First-principles data

A neutral Ca interstitial in Sr4CaCl10 (Immm) (30-atom cell, from the pure elements) was studied in PET-OMat-S+D3(BJ) (machine-learned potential), where its E_form equals 1.92 eV.

Within PBE0@PBE, Ta2O5(0 1 0) surface (#65) (6.5-Å-thick slab) is found to have an electron affinity χ of 2.70 eV. Measurements on Ta2O5 (phase not stated) find an electron affinity of 3.2 eV.

Within GGA-PBEsol, a slab cut parallel to the (110) plane of NaI (approx. thickness 11 Å, Ag instead of the outermost Na) is found to have a nearest-neighbor distance averaged over all atoms of 2.979 angstrom, an out-of-plane distance between the outermost atoms of 8.941 angstrom and a minimum distance d_min from a substitution site to any atom in the rest of the slab of 2.787 angstrom.

Within WC, ReCoP(0 1 0) surface (#62) (7.6-Å-thick slab) is found to have a theoretical energy band gap of 0.00 eV.

AuCuSn2(0 1 0) surface (#44) (15.7-Å-thick slab) was studied in GGA-PBE, where its vacuum work function equals 4.52 eV.

Within GGA-PBEsol, NiAl6(11-20) surface (#166) (7.1-Å-thick slab) is found to have a D(E) averaged from about 0.2 eV below to about 0.2 eV above E_F of 0.462 states/eV per atom.

Within LDA, B27 TiSi(1 0 0) surface (16.3-Å-thick slab) is found to have a vacuum work function of 3.22 eV.

The neutral point defect Va_Mg in MgZn3O4 (#156) (in-plane strain: -2% biaxial, plane: (0001), cell size: 32 atoms, μ_i = μ_i(pure element)) was studied in PET-OMat-S+D3(BJ) (machine-learned potential), where its E_form equals 8.16 eV.

Within LDA, In3Al2P4As (Cm) is found to have a theoretical largest gap near E_F of 0.810 eV and a theoretical highest occupied to lowest unoccupied eigenvalue gap of 0.810 eV.

NbS2 (P63/mmc) was studied in PBE+D3(BJ), where its a-axis lattice constant equals 3.297 angstrom and its lattice parameter c equals 11.50 angstrom. Experimentally, NbS2 (P63/mmc) has a = 3.31 Å (2H).

A nanosheet of WSTe was studied in GGA-PBE, where its a-axis lattice constant equals 3.366 angstrom, its nearest-neighbor distance averaged over all atoms equals 2.538 angstrom, its out-of-plane distance between the outermost atoms equals 3.394 angstrom and its average nearest-neighbor distance around W (CN = 6) equals 2.585 angstrom.

The neutral point defect Va_Ti in Ba2ZrTiO6 (#225) (40-site supercell, all Δμ = 0 relative to the elemental phases) was studied in r²SCAN, where its E_form equals 16.48 eV.